Simulation summary

YZr4O3N3I4 (space group Pmm2) / r2SCAN+rVV10 / formation enthalpy -2.26 eV atom⁻¹
manganese titanium oxide (MnTiO3) (space group R3c), (01-15) surface / r2SCAN+U / E_surf 1.26 J/m2
TiW6Fe intermetallic (space group R-3m) / r2SCAN meta-GGA / average volume per atom 15.4 Å³ per atom
Na2SnTeO6 (space group P21/c) / HSE06 hybrid DFT / calculated energy band gap 3.00 eV
CuSc2Te2F4 (space group Pmm2) / r2SCAN+rVV10 / crystallographic density Dx 4.37 g/cm3 / energy above the convex hull of competing phases 63 meV/atom / cohesive energy 5.10 eV atom⁻¹ / total density of states (TDOS) at EF 0.18 per eV per atom
cesium scandium oxide (CsScO2) (space group I-42d) / r2SCAN meta-GGA / calculated energy band gap 4.49 eV
francium rubidium scandium fluoride (Fr2RbScF6) (space group Fm-3m) / r2SCAN meta-GGA / bulk modulus B 35 GPa
HfV2Zn4 intermetallic (space group P-6m2) / r2SCAN meta-GGA / crystallographic density Dx 8.34 g/cm3 / cohesive energy 3.18 eV atom⁻¹ / total density of states (TDOS) at EF 0.278 per eV per atom